First-principles data

PBEsol+D3 gives the (11-20) surface of MgZnO2 (R3m) (8.2 Å film) (remark: doubtful: it includes the strain energy of another functional's geometry) a surface energy of 1.6 J/m².

DFT-LDA predicts that the hexagonal close-packed Pb (101̄0) surface (12.0 Å slab) has a surface energy of 0.5 J/m². Experimentally, Pb (Fm-3m) has a mean surface energy of 0.61 J/m².